- iron nickel platinum nitride (Fe6NiPtN2) (Fm-3m): TM energy of formation -0.1 eV per atom
- La13Zn2 intermetallic (P-1), Ga(Zn) center, 1 in 4: HSE06 (remark: doubtful: it includes the strain energy of another functional's geometry) substitution energy -0.6 eV
- Ta2TiNb3Mo10 (Amm2): r2SCAN+SOC (remark: doubtful: it includes the strain energy of another functional's geometry) energy of mixing from TaNb2Mo5 and TaTi2Mo5 in the I4/mmm structure -6.029 meV/atom
- Ag2Te2S (C2/m), (010) face, 4.2 Å film: HSE06 electron affinity 5.4 eV
- Sc4ZrZn intermetallic (P4/mmm), (110) face, 4.5 Å film: HISS work function 3.0 eV
- La4Sn3 intermetallic (I-43d): r²SCAN energy of formation -0.9 eV per atom
- NbPd (P4/mmm), (110) surface, 11.8 Å film: PBEsol+DMFT largest lasting moment of a d shell in the paramagnet 0.325 μB, largest instantaneous moment of a d shell 1.837 μB, mass enhancement of the quasiparticles 1.173
- NdCo2P2 (I4/mmm), (101) surface, 3.5 Å film: PBEsol (remark: doubtful: the cells may be in different spin or electronic states, so their differences needn't come from the stated change) density of states within about 0.2 eV of the Fermi level 1.845 states/eV per atom, spin polarisation near the Fermi level 79.11 %
- Co5Ni2Al7 intermetallic (C2/m), neutral Co(Ni) center, 28-atom cell: r²SCAN largest shift of a host atom 0.025 Å
- barium copper oxide (BaCu2O2) (I41/amd): LDA theoretical widest gap near the Fermi level 1.324 eV, theoretical gap between filled and empty levels 1.324 eV
- Mn2BrI5 (Amm2): rev-vdW-DF2 volume 33 Å³ per atom
- YAg9Bi2 (C2/m), neutral Ag vacancy (site 1 of 3), 36-atom cell, from the pure elements: LDA (remark: doubtful: it includes the strain energy of another functional's geometry) defect formation energy 0.6 eV
- HgCdPdK2Cl8 (Cm): HSE06 (remark: doubtful: the cell and its end members may not have kept one structure) energy of mixing from K2PdHg2Cl8 and K2PdCd2Cl8 in the C2/m structure 5.561 meV/atom
- Co6PtNi2Al3 intermetallic (C2/m), neutral V(Co) center (next to 4 Al, 4 Co, 3 Ni and 1 Pt), 24-atom cell: PBEsol mean outward shift of the defect site's first shell of neighbours -0.012 Å, largest shift of a host atom 0.165 Å
- Pd6SiSb2 (P31m), Pb(Sb) center, 1 in 12: r2SCAN+rVV10 density of states within about 0.4 eV of the Fermi level 0.307 states/eV per atom
- wolframite-type GaTaO4 (P2/c), (010) surface, 5.6 Å film: HSE06 mean distance to the nearest neighbour 1.863 Å, distance between the film's outermost nuclei 4.323 Å, shortest distance between two atoms 1.846 Å
- titanium niobium germanide (Ti2NbGe6), (001)-oriented slab, about 14 Å thick ({0001} on the underlying hexagonal axes), with Mo for the outermost Ti: HSE06 work function 4.5 eV
- Co2NiAgAl4 intermetallic (Cmmm), neutral Al(Ni) center, 32-atom cell: r²SCAN largest shift of a host atom 0.122 Å
- NiGaSi2O6 (R3): r2SCAN+rVV10 net moment 0.1 μB per atom
- SrPo (Fm-3m), (001) face, 10.1 Å film: PBEsol+SOC electron affinity 2.7 eV
- NaLiNb2Se4 (P-3m1): PBEsol elastic constant C13 38.30 GPa, elastic constant C33 113.5 GPa, elastic constant C44 42.13 GPa, Poisson's ratio (Hill average) 0.231, longitudinal speed of sound in a polycrystal 4.779 km/s, transverse speed of sound in a polycrystal 2.827 km/s
- strontium lanthanum platinum phosphide (SrLaPt2P2) (P-3m1), neutral Sr(La) center, 24-atom cell, from the pure elements: PBEsol defect formation energy 1.1 eV
- indium gallium aluminum nitride (InGa6AlN8) (F-43m), neutral Al(Ga) center, 32-atom cell, from the pure elements: PBEsol defect formation energy -1.7 eV
- Al4NPAs2 (I-42m): AM05 mean electron mass 0.19 electron masses
- ThSe2Cl2 (C2/m), free-standing 2D crystal, 3 layers: rVV10 electron affinity 4.9 eV
- CsPS3 (Immm), Sb(S) center (5-fold site), 1 in 18: LDA net spin moment of the cell 1 μB, largest spin moment on one atom 0.851 μB
- m-GaTe, free-standing 2D crystal, 1 layer: r2SCAN+D3(BJ) hole mass (harmonic mean over directions) 0.345 m_e
- magnesium hafnium nitride (MgHf5N6) (C2/m): PET-OMAD-S (machine-learned potential) (remark: without LO-TO splitting) top optical phonon 570 cm⁻¹
- BaAgBiTe3 (P21/m): HSE06 shortest distance between two atoms 2.893 Å
- Au8AgIn2 intermetallic (Immm): PBEsol lowest optical phonon at the zone centre (negative if imaginary) 45.62 cm⁻¹
- As2S2Se (P21/c): r2SCAN+D3(BJ) mean electron mass 0.58 electron masses
- hafnium copper silicide (HfCuSi2) (P4/nmm), (100) face, 3.7 Å film: r²SCAN surface energy 1.7 J/m²